Calculated properties

VMoAs4 [Cm, no. 8], Sn_As center (next to 3 As, 2 Mo and 1 V), 1/24 substitution | DFT (LDA) (remark: doubtful: it includes the strain energy of another functional's geometry) | substitutional energy: 0.8 eV
Ba2ZnO3 [C2/c], Pd substituting for Zn, 1 in 4 | DFT-PBEsol | substitutional energy: 2.9 eV
SrAu3Zn2 [P6/mmm, no. 191], Sn_Zn center, 1/12 substitution | rMS-RPBEl (remark: doubtful: it includes the strain energy of another functional's geometry) | substitutional energy: 0.2 eV
TiPt8 [I4/mmm, no. 139], Lu_Pt center (next to 10 Pt and 2 Ti), 1/24 substitution | PET-OMAD-S (machine-learned potential) | substitutional energy: -1.9 eV